r2SCAN gives trigonal CdCrO6Pu (space group P-31c) a ΔH_f of -2.14 eV per atom. r2SCAN predicts that monoclinic S3Sc6Se2 (space group C2/m) has an elastic constant C46 of 18.5 GPa. r2SCAN+U+rVV10 gives CsRb2Mn3Cl9 (space group R-3m) a calculated minimum direct band gap of 4.41 eV. r2SCAN predicts that ZnBeSe2 (space group Pmc21) has a conduction-band effective mass of 0.26 m₀. r2SCAN predicts that orthorhombic Al3Ta (space group Pmmn) has an interband contribution to ε_2 at 3 eV of 25 and an interband contribution to ε_2 at 5 eV of 15. r2SCAN gives alpha-Ge4O9Pb a shortest Ge–O distance of 1.74 Å and a shortest Pb–O distance of 2.64 Å. r2SCAN gives monoclinic PuS3Th2 (space group C2/m) a ħω_p of 2.16 eV, a root-mean-square Fermi velocity of 2.52 ×10⁵ m/s, a ρλ of 29.0 ×10⁻¹⁶ Ω m², a lowest Drude plasma frequency of 1.85 eV, a ħω_p (max) of 2.30 eV and a ρ × λ (best axis) of 25.6 ×10⁻¹⁶ Ω m². GW (G0W0@r2SCAN) gives monoclinic OsPS (space group P2_1/c) a calculated minimum direct band gap of 1.72 eV, a quasiparticle weight at the valence band maximum of 0.77, a quasiparticle renormalization factor Z at the CBM of 0.77, a calculated E_g (with SOC) of 1.31 eV and a calculated E_g^dir (with SOC) of 1.66 eV. r2SCAN gives YPd4As2 (space group P42/mnm) (remark: metallic, and in good metals electrons carry most of the heat) a bulk modulus divided by modulus of rigidity of 3.82, a v_l of 4.59 km s⁻¹, a transverse sound velocity of 2.02 km s⁻¹, an average speed of sound of 2.28 km s⁻¹, a characteristic Debye temperature Θ of 264 K and a κ_L,min of 0.72 W/mK. r2SCAN + SOC gives triclinic C26H31NO4 (space group P1) a valence-band spin splitting of 0.00 meV and a spin splitting of the conduction band of 0.00 meV. HSE06 gives monoclinic Cl2H2Mn (space group C2/m) a largest magnitude of the magnetisation integrated over one Mn-centred atomic sphere of 4.51 μ_B. r2SCAN gives tetragonal AgCuSn2Sr (space group I-4m2) a small-sphere absorption in water over the 400–700 nm range of 16 μm²/μm³ and a small-sphere absorption in water over the 700–1350 nm range of 11 μm²/μm³. HSE06 predicts that tetragonal Cs3H5Pd (space group P4/mbm) has a calculated VBM–CBM gap of 3.17 eV. r2SCAN gives Ga2SeS2 (space group Cc) a B_0 of 37 GPa. r2SCAN gives CaIn2Ga2 (space group I4/mmm) a B_0 of 51 GPa. r2SCAN gives monoclinic Ca2InRh2 (space group C2/c) a L* value of 78, an a* coordinate in CIELAB color space of -1, a CIE 1976 b* coordinate of 0.00 and a C*_ab of 1.